{"compound": "Al3In3P5Sb", "space_group": "Cm", "method": "r²SCAN", "lattice parameter a [angstrom]": 15.20, "lattice constant b [angstrom]": 4.088, "c [angstrom]": 9.785}
{"compound": "Fe3Ni11PdPt", "space_group": "Pmm2", "system": "ruthenium-for-iron substitution (site 1 of 3), substituted fraction x = 1/6", "method": "r²SCAN", "lattice parameter a [angstrom]": 3.588, "lattice constant b [angstrom]": 7.147, "c [angstrom]": 7.190, "avg. dopant–NN distance (12 neighbors) [angstrom]": 2.565, "volume change per atom [%]": 0.830}
{"compound": "YAgS2", "space_group": "Pnma", "method": "GGA-PBEsol", "lattice parameter a [angstrom]": 13.31, "lattice constant b [angstrom]": 4.029, "c [angstrom]": 6.511}
{"compound": "Cu2PdGeSe4", "space_group": "I-42m", "system": "Sb substituting for Se, 1 in 16", "method": "r²SCAN", "lattice parameter a [angstrom]": 5.705, "c [angstrom]": 10.78, "avg. dopant–NN distance (4 neighbors) [angstrom]": 2.585, "volume change per atom [%]": 0.941}